Q: What does BEEF-vdW give for a neutral vacant I site in monoclinic RbGeBr2I (P21/m) (calculated in a cell of 30 atoms)?
A: The total spin moment per cell is 1 Bohr magnetons and the highest spin moment of any atom is 0.330 Bohr magnetons.